crystal  symmetry  theory  result  measured
Cr<sub>3</sub>OsO<sub>6</sub>F<sub>2</sub>  P2  r2SCAN+rVV10  D<sub>calc</sub> 6.58 g/cm³; E<sub>coh</sub> 5.43 eV atom⁻¹  -
BC<sub>2</sub>N  R3m  r2SCAN  D<sub>calc</sub> 3.48 g/cm³; ΔE vs. competing phases 281 meV atom⁻¹; E<sub>coh</sub> 6.96 eV atom⁻¹  -
ZnInTe  P3m1  r2SCAN+rVV10  D<sub>calc</sub> 5.91 g/cm³; ΔE vs. competing phases 76 meV atom⁻¹; E<sub>coh</sub> 2.56 eV atom⁻¹; N(E<sub>F</sub>) 0.17 per eV per atom  -
Cr<sub>6</sub>Pt  C2/m  r2SCAN  D<sub>calc</sub> 8.93 g/cm³; ΔE vs. competing phases 42 meV atom⁻¹; E<sub>coh</sub> 3.89 eV atom⁻¹; N(E<sub>F</sub>) 0.29 per eV per atom  -
Ag2ZrGa  I4/mmm  r2SCAN  D<sub>calc</sub> 8.66 g/cm³; ΔE vs. competing phases 244 meV atom⁻¹; E<sub>coh</sub> 3.69 eV atom⁻¹; N(E<sub>F</sub>) 0.54 per eV per atom  -
Au2IrWSe6  Pm  r2SCAN+rVV10  D<sub>calc</sub> 8.92 g/cm³; ΔE vs. competing phases 117 meV atom⁻¹; E<sub>coh</sub> 4.22 eV atom⁻¹; N(E<sub>F</sub>) 0.24 per eV per atom  -
TiRuTeO7  C2221  r2SCAN+rVV10  D<sub>calc</sub> 6.03 g/cm³; E<sub>coh</sub> 5.18 eV atom⁻¹  -
Ni<sub>6</sub>AlSi  P-6m2  r2SCAN  D<sub>calc</sub> 7.92 g/cm³; E<sub>coh</sub> 4.92 eV atom⁻¹  -
Cu<sub>2</sub>HgSiTe<sub>2</sub>S<sub>2</sub>  C2  r2SCAN  D<sub>calc</sub> 6.02 g/cm³; ΔE vs. competing phases 77 meV atom⁻¹; E<sub>coh</sub> 3.20 eV atom⁻¹  -
BiCu<sub>3</sub>O<sub>6</sub>  Cmmm  r2SCAN  D<sub>calc</sub> 7.36 g/cm³; ΔE vs. competing phases 95 meV atom⁻¹; E<sub>coh</sub> 3.82 eV atom⁻¹; N(E<sub>F</sub>) 0.24 per eV per atom  -
scandium sesquiselenide (Sc<sub>2</sub>Se<sub>3</sub>)  R-3c  r2SCAN+rVV10  D<sub>calc</sub> 4.52 g/cm³; E<sub>coh</sub> 5.24 eV atom⁻¹  Sc2Se3 (Fddd): cohesive energy = 4.91 eV per atom (heats of formation); Sc2Se3 (Sc2S3 type, orthorhombic, Fddd): density = 4.55 g/cm³ (298 K)
Zn<sub>2</sub>CrS<sub>4</sub>  P2<sub>1</sub>/m  r2SCAN+rVV10  D<sub>calc</sub> 3.85 g/cm³; ΔE vs. competing phases 74 meV atom⁻¹; E<sub>coh</sub> 3.66 eV atom⁻¹  -